Simulation summary

We ran r2SCAN ΔSCF on r2SCAN+rVV10 geometries on a C atom (bonded to O and Co, and to 3 Mo of the surface; one of 2 alike) of intact adsorbed Co(CO)3(NO) on bare Mo(110) surface (adsorption density 0.89 nm⁻²) (remark: its lab check passed, but had no case like this) and found that its E_B(C 1s) (E_F = 0, calibrated to one experimental line) is 284.72 eV.

When Mn in place of Ti paired with a vacancy of O at the 180° domain wall on (100) in tetragonal BaTiO3 (with a and b clamped to SrTiO3, charge 0, defect at (0.5, 0.5, 0.5) and (0.5, 0.5, 0) of the non-polar parent's cell, one defect per 65 Å² of wall, wall moving held flat) is calculated with r2SCAN on r2SCAN+rVV10 geometries (remark: not checked against measurements), the total barrier to moving the same area of domain wall with no defect present is 0.337 eV.